Computed values

the transition state of the gas-phase abstraction Sc(N(CH3)2)3 + CH3 → Sc(CH3NCH2)(N(CH3)2)2 + CH4 (doublet path) was studied in ωB97X-D3(BJ), where its d(C–H) of the breaking bond equals 1.25 Å, its MBO of the breaking C–H bond equals 0.62, its length of the forming C–H bond equals 1.72 Å and its Mayer bond order of the incipient C···H bond equals 0.25.
the reaction RhCl(CO)2* + O* → RhCl(CO)* + CO2* on Rh(100) was studied in harmonic transition-state theory on RPBE//rev-vdW-DF2 (remark: the saddle is only one stage's, and another may be higher; a lower path, on which other bonds change too, may exist; DFT didn't follow the whole path), where its log10 of the forward rate constant in s⁻¹ at 200 °C, per site at unit coverages equals -1.0, its log10 of the forward rate constant in s⁻¹ at 300 °C, per site at unit coverages equals 1.4, its log10 of the forward rate constant in s⁻¹ at 400 °C, per site at unit coverages equals 3.1 and its log10 of the reverse rate constant in s⁻¹ at 300 °C, per site at unit coverages equals 5.9.
Within ωB97M-V//ωB97X-D3(BJ), the gas-phase dissociation S(NEt2)2⁺ → S(NEt2) + NEt2⁺ (rearranged) (remark: not checked against measurements) is found to have a ΔE of dissociation at 0 K of 0.13 eV.
Within transition-state theory on HSE06-D3(BJ) on r2SCAN+rVV10 geometries, one Ne atom on free-standing monolayer 1H-WSe2 with one Se vacancy in the upper face (remark: not checked against measurements; bonds of the sheet break open; new bonds form within the sheet; rough, by a factor of ten or more; no tunnelling) is found to have a log10 of the permeation rate per pore in s⁻¹ from the gas at 1 bar and 25 °C of -112.7 and a log10 of the permeation rate per pore in s⁻¹ from the gas at 1 bar and 400 °C of -46.4.
A manganese-on-magnesium substitution in periclase (MgO) (charge state +1, S = 2, approximate D4h symmetry) was studied in HSE06, where its total magnesium spin population equals 0.01 electrons, its total manganese spin population equals 3.77 electrons and its total oxygen spin population equals 0.22 electrons.
a polar o-phase (Pca21) Hf0.5Zr0.5O2 (111) layer between two grounded Rh (111) contacts (6 cation planes thick, ordered alloy, fcc Rh strained to fit the film, abrupt single-domain model, polarization counted from cubic fluorite, with 1/2 F added for each outermost cation at its top interface, polarized away from the top interface, at the interface that the polarization points away from) was studied in r2SCAN+rVV10 (remark: not checked against measurements), where its Zr(film)–Rh(electrode) contacts per unit interface area equals 6.6 per nm², its minimum Zr(film)–Rh(electrode) interatomic distance d_min equals 3.62 Å and its average Zr(film)–Rh(electrode) contact distance equals 3.66 Å.
N on O's site near the interface of amorphous Al2O3 on amorphous InGaZnO4 (1.8 Å into the amorphous InGaZnO4 from interface 2, at a site bonded to 2 In + 2 Zn) was studied in HSE06 (remark: one site in one model), where its net spin polarization N↑ − N↓ in charge state -1 equals 0.00 Bohr magnetons, its shortest bond length of the N atom, to Zn, charge state -1 equals 1.892 Å and its partial charge of the nitrogen atom from intrinsic atomic orbitals, charge state -1 equals -1.32 e.
Within PBEsol, the band of the bend of OH bonded to Si (mixed with the Si-O stretch of OH bonded to Si; motion of the slab's own bonds; the 3rd highest in wavenumber of 3 such; 3 modes per cell) at the reacting site after the step O-H* + RuCpEt(CO)2 → O-Ru(C5H5)(CO)2* + C2H6 on α-cristobalite SiO2(101) with 4.9 single silanols per nm² (1.6 nm² cell) (remark: such values missed their lab check in r2SCAN+rVV10; the product may have lower forms) is found to have an intensity-weighted average harmonic wavenumber of 882 1/cm.